Simulation summary

PBEsol on r²SCAN+rVV10 geometries run on isolated slab with 8 metal-atom layers built from bulk ferroelectric Pca21 Hf0.5Zr0.5O2 in the (101) orientation, polar axis c, Hf and Zr in alternate planes, with 1 × (Cl⁻ added on the positive face and H⁺ added on the negative face) per 37 Å² cell (remark: not checked against measurements; the bare film is only metastable) finished: HCl adsorption energy per pair of charges placed on the faces, relative to the clean slab (negative if exothermic) = -3.341 eV
r²SCAN+rVV10 run on isolated slab with 6 metal-atom layers built from bulk ferroelectric Pca21 ZrO2 in the (010) orientation, polar axis c, with 1 H2O taken up on each face per 27 Å² cell (remark: this method missed its lab check; the bare film is only metastable) finished: reaction energy per H2O taken up by the bare film (negative if exothermic) = -1.935 eV
HSE06 on r²SCAN+rVV10 geometries run on isolated slab with 6 metal-atom layers built from bulk ferroelectric Pca21 HfO2 in the (011) orientation, polar axis c, with 1 × (F⁻ added on the positive face and O replaced by F on the negative face) per 37 Å² cell (remark: not checked against measurements; the bare film is only metastable) finished: ΔE per added surface charge pair vs. the bare slab (HF consumed, H2O released, ΔE < 0 is favorable) = -4.102 eV, ΔIP vs. bare film (bulk VBM reference, mean of both surfaces) = 1.08 eV
LDA on r²SCAN+rVV10 geometries run on unsupported (001) nanosheet of 6 cation layers taken from the θ polymorph of Al2O3 (C2/m), indexed on a 11.8 × 2.9 × 5.6 Å cell, 2×1 cell, with 1 × (O added as a peroxide) on each face per 34 Å² cell (remark: not checked against measurements) finished: ΔE per O added as peroxide (from bare film + O2, ΔE < 0 favourable) = -1.054 eV